compound & system & theory & Wiberg bond order from Fe to the ligand's O on N & Wiberg bond order of the Fe–N(amine) bond & lowest Fe–O(H2O) WBI & maximum Fe–OH₂ Wiberg bond index \\
\hline
aqueous [Fe(NH2OH)2(H2O)4]²⁺ & octahedral, quintet, ligand bound by 1 O on N and 1 amine N, protonated at O on N and amine N; ligand, in any protonation state: hydroxylamine & ωB97M-V/SMD//B3LYP-D4 with no outer waters & 0.24 & 0.18 & 0.14 & 0.16 \\